hybrid DFT (HSE06) predicts that In on Zr's site in monoclinic ZrO2 (space group P21/c) (charge 0, spin 1/2, about C1 symmetry, nucleus: O with 2 Zr at 2.02 to 2.15 Å and 1 In at 2.12 Å, 3.04 Å from the atom with the most spin) (remark: a lower, rearranged state exists) has a ¹⁷O Fermi contact term of -2.16 MHz, a uniaxial hyperfine constant b of the oxygen-17 nucleus (A∥ = a + 2b) of -3.40 MHz, a ¹⁷O quadrupole coupling constant of -2.68 MHz, an EFG asymmetry parameter η of 0.50, a net unpaired spin inside the atomic Voronoi polyhedron of 0.018 electrons and a spin-up minus spin-down p occupation in the atom's PAW sphere of 0.017 electrons. PBEsol on HSE06 geometries gives a pair made of an Al vacancy and a N dopant on an O site in θ-Al₂O₃ (space group C2/m) (charge +1, spin 1/2, on the Al site with 4 O at a mean 1.77 Å and the O site with 3 Al at a mean 1.83 Å, about C1 symmetry, nucleus: O with 1 N at 1.20 Å and 2 Al at 2.00 to 2.07 Å, 1.2 Å from the atom with the most spin) a ¹⁷O Fermi contact term of 2.39 MHz, a uniaxial hyperfine constant b of the oxygen-17 nucleus (A∥ = a + 2b) of -30.9 MHz and a net unpaired spin inside the atomic Voronoi polyhedron of 0.170 electrons. PBEsol on HSE06 geometries gives a pair made of a Sr dopant on a Hf site and a N dopant on an O site in ordered Hf₀.₅Zr₀.₅O₂ (space group Pc) (polar orthorhombic phase, Hf and Zr in alternate (001) planes, charge +2, spin 1/2, on the O site with 2 Hf and 1 Zr at a mean 2.11 Å, about C1 symmetry, nucleus: O with 2 Zr at 2.03 to 2.17 Å and 1 Hf at 2.14 Å, 2.59 Å from the atom with the most spin) a ¹⁷O Fermi contact term of -1.25 MHz, a uniaxial hyperfine constant b of the oxygen-17 nucleus (A∥ = a + 2b) of -1.99 MHz, a ¹⁷O quadrupole coupling constant of 1.32 MHz and a net unpaired spin inside the atomic Voronoi polyhedron of 0.012 electrons. r²SCAN on HSE06 geometries predicts that a pair made of a Zr dopant on a Hf site and an In dopant on a Hf site in baddeleyite-type HfO₂ (charge 0, spin 1/2, about C1 symmetry, nucleus: O with 2 Hf at 2.03 to 2.08 Å and 1 In at 2.09 Å, 2.72 Å from the atom with the most spin) (remark: in a test radical the isotropic part was over 25% off the all-electron value) has a ¹⁷O Fermi contact term of -7.33 MHz and a uniaxial hyperfine constant b of the oxygen-17 nucleus (A∥ = a + 2b) of -5.85 MHz. hybrid DFT (HSE06) predicts that a pair made of a N dopant on an O site and a Hf dopant on an Y site in cubic Y₂O₃ (charge -1, spin 1/2, on the Y site with 6 O at a mean 2.28 Å, about C1 symmetry, nucleus: O with 4 Y at 2.21 to 2.28 Å, 4.15 Å from the atom with the most spin) has a ¹⁷O Fermi contact term of -15.0 MHz, a uniaxial hyperfine constant b of the oxygen-17 nucleus (A∥ = a + 2b) of -3.31 MHz, a ¹⁷O quadrupole coupling constant of -0.85 MHz, an EFG asymmetry parameter η of 0.88, a net unpaired spin inside the atomic Voronoi polyhedron of 0.065 electrons and a PAW-sphere s spin population of the atom of 0.002 electrons. r²SCAN on HSE06 geometries gives a S dopant on an O site in monoclinic Ga₂O₃ (charge +3, spin 1/2, on the O site with 3 Ga at a mean 1.91 Å, about C1 symmetry, nucleus: O with 3 Ga at 1.85 to 1.97 Å, 2.82 Å from the atom with the most spin) (remark: this charge is never the stable one; in a test radical the isotropic part was over 25% off the all-electron value) a ¹⁷O Fermi contact term of -15.3 MHz and a uniaxial hyperfine constant b of the oxygen-17 nucleus (A∥ = a + 2b) of -10.4 MHz. hybrid DFT (HSE06) predicts that a Co dopant on a Ti site in anatase (TiO₂) (charge +1, spin 1, about Cs symmetry, nucleus: O with 3 Ti at 1.92 to 1.99 Å, 4.22 Å from the atom with the most spin, mean of 2 alike) (remark: a lower, rearranged state exists) has a ¹⁷O Fermi contact term of -3.15 MHz, a uniaxial hyperfine constant b of the oxygen-17 nucleus (A∥ = a + 2b) of -2.43 MHz, a ¹⁷O quadrupole coupling constant of -1.20 MHz, an EFG asymmetry parameter η of 0.75, a net unpaired spin inside the atomic Voronoi polyhedron of 0.026 electrons and a PAW-sphere s spin population of the atom of 0.001 electrons.